DFT results

NiPtGe (P4/nmm), (112) surface, no spin by r2SCAN meta-GGA -> E_vac − EF 4.9 eV
GaN: GaN with 3 Be and 2 H added, and 3 Ga removed, in charge state −1, structure 224da2 by r2SCAN meta-GGA -> total energy change from the initial state -0.48 eV
KY2CuS4 (Cmcm) by r2SCAN+rVV10 -> theoretical smallest direct band-gap energy Eg,dir 1.24 eV
Hf5NiSb2 (I4/mcm) by r2SCAN meta-GGA -> ρ 12.24 g/cm³, decomposition energy (negative if stable) 54 meV per atom, energy of cohesion 5.70 eV per atom, DOS(EF) 0.79 per eV per atom